DFT-HSE06 run on Ba2CuF6 (space group Cmce), (110) surface, ending in F over Ba, from the bulk band edges finished: CBM depth below vacuum = 2.47 eV